Calculated properties

[DFT-r2SCAN] Pt2RuNi3 [C2/m]: average volume per atom = 13 Å3/atom